First-principles data

We ran HSE06 on a Si dangling bond (backed by two Ge and one O) with B in place of the Si near the interface of HfO2/SiO2 on Si0.75Ge0.25(001) strained to Si (lower Si₀.₇₅Ge₀.₂₅ (001) face against SiO₂, interface 4, 0.4 Å into Si₀.₇₅Ge₀.₂₅) (remark: one site in one model; shallow levels aren't counted) and found that its charge state stable throughout the band gap of Si₀.₇₅Ge₀.₂₅ is 0.00 e. We ran HISS on an N dangling bond (backed by two Si) with O in place of the N near the interface of nitrided SiO2 on Si0.75Ge0.25(110) strained to Si (distance from interface 2 into the Si₀.₇₅Ge₀.₂₅: 0.2 Å) (remark: one site in one model; shallow levels aren't counted) and found that its charge state stable throughout the band gap of Si₀.₇₅Ge₀.₂₅ is 0.00 e.